Simulation summary

Task: estimate the r2SCAN result for Ar_i in α-Ga2O3 [No. 167] (remark: the guest may have taken a host atom's site; this charge state isn't settled).
Answer: distance from the Ar atom to its nearest neighbour, Ga (charge +4) 2.30 Å